tetragonal CrGe2 [I4/mmm] | SevenNet-0 (machine-learned potential) | lowest zone-centre optic mode frequency (negative when imaginary): 86.13 cm^-1
rhombohedral Ga4InP3Sb2 [R3m] | SevenNet-l3i5 (machine-learned potential) | lowest zone-centre optic mode frequency (negative when imaginary): 36.60 cm^-1